Computed values

compound	symmetry	system	functional	result
AuGeP$_{2}$	#122	constrained to the CuGeP$_{2}$ lattice	DFT-r2SCAN	average nearest-neighbor distance ⟨d$_{NN}$⟩ 2.279 angstrom; mean Au-site bond distance (CN = 4) 2.324 angstrom
ordered In$_{0.75}$Ga$_{0.25}$As$_{0.75}$Sb$_{0.25}$	#6	under uniaxial strain of +1.5% in the [001] direction, other dimensions fixed	DFT-r2SCAN	average nearest-neighbor distance ⟨d$_{NN}$⟩ 2.599 angstrom; smallest first-neighbour distance of antimony 2.664 angstrom; maximum distance from Sb to its first-shell neighbors 2.783 angstrom
BaPdLiGa	#160	constrained to the BaPdCuGa lattice	DFT-r2SCAN	average nearest-neighbor distance ⟨d$_{NN}$⟩ 2.693 angstrom; mean Li-site bond distance (CN = 6) 2.623 angstrom
SrCaMgPSb	#36	constrained to the SrCaMgAsSb lattice	DFT-r2SCAN	average nearest-neighbor distance ⟨d$_{NN}$⟩ 2.830 angstrom; mean P-site bond distance (CN = 6) 2.927 angstrom